DFT results

1. Ba2LaCu3O7 [No. 47], biaxial ε∥ = -1%, (001) plane: DFT-r2SCAN longest distance from La to its first shell of neighbours 2.506 Å, strain normal to the (001) plane 0.834 %
2. TiCo6Ge3Si3 [No. 183]: PET-OMat-S (machine-learned potential) (remark: without LO-TO splitting) highest zone-center phonon 446 cm-1
3. B20 CoSi: DFT-PBE lattice constant a 4.431 Å, density 6.645 g/cm³, mean distance to the nearest neighbour 2.316 Å [lab value: a = 4.444 Å (B20), density 6.5 g/cm³ (B20)]
4. matlockite-type CaHBr: PBE+D3(BJ) lattice constant a 3.824 Å, lattice constant c 7.778 Å, density 3.532 g/cm³, mean distance to the nearest neighbour 2.532 Å, shortest distance from Ca to its first shell of neighbours 2.296 Å, longest distance from Ca to its first shell of neighbours 2.296 Å [lab value: a = 3.858, c = 7.911 Å (PbFCl type), density 3.38 g/cm³ (PbClF type, 298 K)]
5. osbornite (TiN): RPBE (remark: without LO-TO splitting) highest zone-center phonon 492 cm-1
6. MoTe2, ultrathin sheet, under an in-plane biaxial strain of -1.2%: WC+SOC calculated smallest direct gap 1.067 eV
7. Mg5ZnO6 [No. 157], biaxial ε∥ = +3%, (10-10) plane: rigid-ion Morse (force field) volume 12.3 Å³/atom
8. Cd2HgSe3 [P3m1]: PBEsol+D3(BJ) volume 27.3 Å³/atom